DFT results

Formula, Space group, Case, Functional, Remark, Result, experiment
Sc-doped wurtzite GaN with Sc on 29.2% of cation sites, -, "fully relaxed, single Ga₃₄Sc₁₄N₄₈ SQS", r2SCAN+rVV10, not checked against measurements, c-axis longitudinal speed of sound under open-circuit conditions 7.29 km s⁻¹, -
pristine W(110), -, "reaction MoO2Cl2 → MoOCl2* + O* at a full inhibitor layer of pyridine (bound by pyridine → C5H4N* + ½ H2; 4.7 per nm²), in-plane cell area 1.48 nm², pressure of the gas 10 Pa", transition-state theory on rev-vdW-DF2//r2SCAN+rVV10, "not checked against measurements; from a constrained structure, not a true saddle; the adsorbed precursor is ionized, so this holds only at about one per cell; the inhibitors move aside, over an unknown barrier; the product can fall back, so it assumes a further step that takes 1 s; the rate leaves out the wait in a deeper state, so may be far too fast; the top may be a constrained point on the way into the layer; with estimated vibrations", "log10(net TOF / s⁻¹) at 250 °C, without competing reactions -3.3; log10(net TOF / s⁻¹) at 400 °C, without competing reactions -5.7; log10(net TOF / s⁻¹) at 550 °C, without competing reactions -7.2", -
"H loss from cyclo[C(CHCH₃)CHCHCHCH]* to the surface, giving cyclo[C(CHCH₂)CHCHCHCH]* + H*, on Ru(101̄1)", -, -, harmonic transition-state theory on r2SCAN+rVV10//rev-vdW-DF2, the same calculation in rev-vdW-DF2 missed its lab check on barriers, "base-10 logarithm of the forward reaction rate constant in s⁻¹ at 200 °C 10.8; base-10 logarithm of the forward reaction rate constant in s⁻¹ at 300 °C 11.2; base-10 logarithm of the forward reaction rate constant in s⁻¹ at 400 °C 11.5; lg(k_rev/s⁻¹) at 300 °C, site-normalised, unit coverages 6.0; log10 γ at 300 °C, γ = reaction probability per gas-surface collision 0.0", -
α-Al2O3, R-3c, "Ca on Al's site, charge -1", PBEsol (partly with r2SCAN force constants) + T-matrix, not checked against measurements; the defect's scattering is probably a little low; a weak resonance can come from the cell's size, resonant frequency of phonon–defect scattering 5.0 THz, -
"fluorinated monoclinic HfO2(-111), with 18.3 F per nm²", -, "O atom (bonded to Ru, and to Hf of the surface) of intact adsorbed RuO4, coverage 0.76 per nm²", r2SCAN ΔSCF on r2SCAN+rVV10 geometries, "its lab check passed, but had no case like this; the surface is metastable, as it has a lower form; a bond of the surface opens", initial-state component of the O 1s binding energy shift with respect to the substrate line 1.41 eV, -
diamond cubic Si, -, "substitutional Pd dopant (PdSi), most stable configuration of each charge state", r2SCAN, one charge would lose its carrier to a band, (2+/+) CTL above the VBM -0.05 eV; pressure coefficient of the (+2/+1) transition level relative to the valence band maximum -4 meV/GPa; d[EC − ε(+2/+1)]/dP -13 meV/GPa, "Si (Fd-3m): defect level above the valence band 0.12 eV (single crystal, for Pd, double donor, substitutional, DLTS)"
interstitial N at the coincidence interface of C54 TiSi2(001) with bcc Ta(110), -, "most stable interstitial site, one solute atom per 1.18 nm², matched at 6:15 surface cells, rotated by 10.7°, Ta strained by 1.6% and 0.2%, with a the shortest axis and c the longest", r2SCAN, "not checked against measurements; an idealized interface, with no sites tried inside the Ta", interstitial segregation energy with respect to bulk TiSi₂ (negative if segregation is exothermic) -3.31 eV, -
intermediate in the aqueous oxidation of the Si-Si bond of SiF3-SiH3 (a cluster model of silicon) by peracetic acid, -, "3 further explicit waters, etchant at 1 mol/L, multistep oxidation; at this point: adduct", ωB97M-V/SMD//B3LYP-D4, -, "Wiberg bond index of the Si–Si bond to the leaving group 0.86; IAO-derived charge of the silicon center 1.65 e; partial charge on the leaving silicon from intrinsic atomic orbital analysis 0.29 e; WBI(Si–O, new bond) 0.50", -
otherwise H-passivated Si(001)-2×1 surface, -, "reaction SiHCl3(g) → SiHCl2* + Cl* (dissociative adsorption) at neighbouring atoms of two dimers in one row (bare Ge and bare Ge), 2.36 nm² surface cell", r2SCAN+rVV10, this method missed its lab check on barriers, "activation barrier relative to the adsorbed state 0.30 eV; ETS relative to separated reactants -0.09 eV; energy barrier of the reverse step 1.82 eV; Ea,overall (largest energy increase from any state to a later one) 0.30 eV", -
cassiterite (SnO₂), -, Pb on the Sn site (PbSn), r2SCAN, this charge state isn't settled, "dNN(Pb–O) at q = +1 2.09 Å; distance of the Pb atom from the lattice site, charge +1 0.08 Å", -
Ta(CH₃)₃Cl₂(ads) → Ta(CH₂)(CH₃)₂Cl₂(ads) + H(ads) on ε-TaN(101̄1) (N termination), -, -, harmonic transition-state theory on RPBE//rev-vdW-DF2, it probably has a faster way to split, "base-10 logarithm of the forward reaction rate constant in s⁻¹ at 200 °C 9.8; base-10 logarithm of the forward reaction rate constant in s⁻¹ at 300 °C 10.4; base-10 logarithm of the forward reaction rate constant in s⁻¹ at 400 °C 10.8; lg(k_rev/s⁻¹) at 300 °C, site-normalised, unit coverages 0.3; log10 γ at 300 °C, γ = reaction probability per gas-surface collision 0.0", -
SiMe3F adsorbed on amorphous SiO2 with 4.1 OH per nm², -, "adsorbed as the whole molecule, 0.69 per square nanometre", rev-vdW-DF2//r2SCAN+rVV10, "the same calculation in r2SCAN+rVV10 missed its lab check; one small patch, and a learned potential made the glass; the surface is metastable, as it has a lower form", adsorption energy E_ads (negative = exothermic) -0.81 eV, -
rutile cell of 8 TiO₂ formula units with 2 Ti replaced with La and 1 O atom removed, -, "lowest-energy configuration found, (110) film epitaxially strained to SnO₂, space group P1, axes of the ideal rutile cell with a ≤ b", LDA, not checked against measurements; the rutile cell is probably only metastable; the rutile cell is partly reconstructed; for one orientation of the dopants, lattice parameter a 4.751 Å; cell parameter along the b axis 4.940 Å; c-axis lattice constant 3.222 Å; formula-unit volume 36.51 Å^3; maximum lattice angle deviation from 90° 13.8 degrees, -
cubic BAs, "F4̄3m, #216", "P interstitial (Pᵢ), q = -1", HSE06, "from a small supercell, whose images affect the defect strongly", minimum phosphorus–boron separation r_min 1.87 Å; spring constant for stretching between phosphorus and the closest boron atom 14.6 eV/Å²; P–B distance to the 2nd nearest B atom 1.91 Å; bond-stretching force constant between phosphorus and its 2nd closest boron atom 12.1 eV/Å²; minimum phosphorus–arsenic separation r_min 2.09 Å; spring constant for stretching between phosphorus and the closest arsenic atom 20.8 eV/Å², -
"TiCl₄ adsorption on the bare tetragonal-phase SrTiO₃(001) slab, SrO termination", -, "adsorbed as the whole molecule, 0.83 per square nanometre", HSE06-D3//r2SCAN+rVV10, not checked against measurements; the real surface's reconstruction is left out; a bond of the surface opens, adsorption energy E_ads (negative = exothermic) -5.03 eV, -
interstitial O in a non-crystalline In-Ga-Zn mixed oxide (In:Ga:Zn = 1:4:1 by moles of metal), -, "at a site where it rests at charge 0 as a peroxide ion, with O bonded to Ga at 1.89 Å, In at 2.11 Å, and O bonded to Ga at 1.94 Å, Zn at 2.10 Å", HSE06 (relaxed in HSE06), "a learned potential made the glass; not checked against measurements, and a related check on crystals missed; the RPA puts such levels lower in energy; one site in one model", (0/2-) CTL below the CBM 1.34 eV, -
Al(CH₃)₃Cl_ads → Al(CH₃)₃_ads + Cl_ads on aluminum-terminated Al₃Ti(110), -, -, RPBE//rev-vdW-DF2, this method puts whole depositions too far uphill, ΔEr (each adsorbed species calculated separately) -0.04 eV, -
PtSi, Pnma, P on Pt's site, PBEsol + defect scattering theory, "not checked against measurements; the crystal distorts easily, so it may depend on the cell", "direction-averaged residual resistivity per atomic percent in the dilute limit 43.6 μΩ cm per at.%; a-axis residual resistivity per atomic percent in the dilute limit 40.4 μΩ cm per at.%; b-axis residual resistivity per atomic percent in the dilute limit 38.3 μΩ cm per at.%; Δρ0,c per at.% in the dilute limit 52.1 μΩ cm per at.%", -
the gas-phase dissociative electron attachment e⁻ + CH3C≡CH → C2H + CH3⁻, -, parent molecule: propyne, PBE0-D3(BJ)//ωB97X-D3(BJ), not checked against measurements, thermodynamic threshold energy at 0 K 5.56 eV, -
isolated neutral Xe–Au atom pair, -, "interaction energy as a fraction of the bare internuclear repulsion, lowest state identified", scalar-relativistic r2SCAN, not checked against measurements, Coulomb screening factor for atoms 0.4 Å apart 0.0587; Coulomb screening factor for atoms 0.45 Å apart 0.0462; Coulomb screening factor for atoms 0.5 Å apart 0.0372; Coulomb screening factor for atoms 0.6 Å apart 0.0250; Coulomb screening factor for atoms 0.7 Å apart 0.0169; Coulomb screening factor for atoms 0.8 Å apart 0.0117, -
"SiHBr₂/TiSi₂(021) adsorption system (C49 phase, Si outermost layer, axes ordered a < c < b)", -, -, rev-vdW-DF2, -, shortest Si-Si bond length at the adsorbate/surface interface 2.30 Å; shortest adsorbate-to-substrate Si–Ti bond distance 2.87 Å; shortest adsorbate-to-substrate H–Ti bond distance 1.97 Å; adsorbate Br–Si bond length 2.23 Å; adsorbate Si–H bond length 1.56 Å, -
gas-phase reaction TiEt4 → TiEt3 + Et, -, -, a collision-limit estimate on CCSD(T)//PBE0-D3(BJ), not checked against measurements, "maximum possible log10 k∞ at 200 °C, k∞ in s⁻¹ -9.4; maximum possible log10 k∞ at 300 °C, k∞ in s⁻¹ -4.4; maximum possible log10 k∞ at 400 °C, k∞ in s⁻¹ -0.9", -
bare Ir(111) surface, -, "Mg atom (bonded to 4 C, and to 3 Ir of the surface) of intact adsorbed MgCp2, at a coverage of 0.98/nm²", r2SCAN ΔSCF on r2SCAN+rVV10 geometries, "not checked against measurements; partly dissociated, with a bond stretched by over 18%", "core-level Mg 2p3/2 binding-energy shift (relative to Mg bonded to 10 C in gaseous MgCp2, after adding the adsorbate-free surface's work function) -0.68 eV; initial-state part of the Mg 2p3/2 shift (relative to Mg bonded to 10 C in gaseous MgCp2, after adding the adsorbate-free surface's work function) 1.88 eV; final-state (screening) part of the Mg 2p3/2 shift (relative to Mg bonded to 10 C in gaseous MgCp2, after adding the adsorbate-free surface's work function) -2.56 eV", -
N in place of one Mo atom in the top plane of the Mo(111) surface, -, N relaxes off the site, RPBE on rescaled rev-vdW-DF2 geometries, the same calculation in rev-vdW-DF2 missed its lab check on pure metals, ΔE for host + NH₃(g) → host with N in place of one Mo + 3/2 H₂(g) + Mo(s) 0.13 eV; ΔE_seg (this site minus the equivalent site at 5.2 Å depth) -2.71 eV, -